Computed values

Calculations on monoclinic Bi3Au4Na2Rb6Sb [Cm, no. 8] with r²SCAN yield a mean electron effective mass of 0.30 electron masses.

With r²SCAN, we obtain for the orthorhombic CoMoNbTi (100) surface [Imm2, no. 44] (8.0 Å slab) (remark: doubtful: it includes the strain energy of another functional's geometry) a surface energy of 2.47 J/m².

Calculations on the rhombohedral Nb5Ta2 (10-11) surface [R-3m, no. 166] (7.9 Å slab) with HSE yield a calculated band gap of 0.00 eV.

Calculations on the point defect Bi_Pb (site 2 of 3) in trigonal Pb6STe5 [P-3m1, no. 164] (sublattice concentration 1/24) with GGA-PBEsol (remark: doubtful) yield a substitution energy of 0.66 eV.

With r²SCAN, we obtain for the point defect Re_Al (site 1 of 2) in monoclinic Al2CaO4 [P2_1/m, no. 11] (sublattice concentration 1/8) (remark: doubtful: the result may have an error that comes from the set-up or the analysis) a largest spin moment on one atom of 1.138 μB.

Calculations on the monoclinic HgPb2O2Cl2 (110) surface [C2/m, no. 12] (3.7 Å slab) with GGA-PBEsol yield an electron affinity of 2.53 eV.

With N12-SX, we obtain for a (110) film of SrCaSn (about 11 Å thick) an ionization potential of 3.19 eV.

With GGA-PBEsol, we obtain for the point defect Li_Si in hexagonal Fe5Si3 [P6_3/mcm, no. 193] (sublattice concentration 1/12) a density of states within about 0.4 eV of the Fermi level of 0.937 states/eV per atom, a spin polarisation near the Fermi level of -32.60 %, a net spin moment of the cell of 30.3 μB and a largest spin moment on one atom of 2.273 μB.

With HSE06+D3(BJ), we obtain for the point defect Li_i^0 in trigonal Pt5S4Se6 [P3m1, no. 156] (60-site supercell, all Δμ = 0 relative to the elemental phases) (remark: doubtful: it includes the strain energy of another functional's geometry) a formation energy of -1.22 eV.

With AK13, we obtain for Pd substituting for Cu in CuSiO3 [Pmma] (1 in 6) (remark: not the ground state) a net spin moment of the cell of 5 μB and a largest spin moment on one atom of 0.693 μB.

Calculations on Ni substituting for Al in MoAl12 [Im-3] (4.17% Ni) with MS-PBEl yield a density of states within about 0.4 eV of the Fermi level of 0.449 states/eV per atom.

With r2SCANh, we obtain for monoclinic Ga3AlHg2Se4Te4 [C2, no. 5] (remark: doubtful: it includes the strain energy of another functional's geometry) an energy of mixing from HgGa2Se2Te2 and HgAl2Se2Te2 in the C2 structure of 0.968 meV/atom.

Calculations on rhombohedral Zn6AgAu8 [R-3, no. 148] with GGA-PBEsol yield a lowest optical phonon at the zone centre (negative if imaginary) of 33.14 cm⁻¹.

Calculations on orthorhombic Na6Rb3Sb2AsO12 [I222, no. 23] with HLE17 yield a calculated band gap of 3.62 eV.

With r2SCAN+D3(BJ), we obtain for triclinic Sn3Se2S4 [P-1, no. 2] (remark: doubtful) a hole mass (harmonic mean over directions) of 0.902 m_e.

Calculations on rhombohedral PtNiO3 [R-3, no. 148] with AM05 (remark: not the ground state) yield a net magnetic moment of 0.40 μB per atom.